{"compound": "gaseous Ta(NEt)Br3", "system": "name: tribromo(ethylimido)tantalum", "method": "binary-encounter-Bethe (BEB) theory on Hartree-Fock orbitals with an ωB97M-V threshold", "remark": "not checked against measurements; Hartree-Fock's electronic state may differ from DFT's", "total ionization cross section at an incident electron energy of 10 eV [Å²]": 0.115, "total ionization cross section at an incident electron energy of 12 eV [Å²]": 0.788, "total ionization cross section at an incident electron energy of 15 eV [Å²]": 3.63, "total ionization cross section at an incident electron energy of 20 eV [Å²]": 9.20, "total ionization cross section at an incident electron energy of 30 eV [Å²]": 16.3, "total ionization cross section at an incident electron energy of 50 eV [Å²]": 21.6}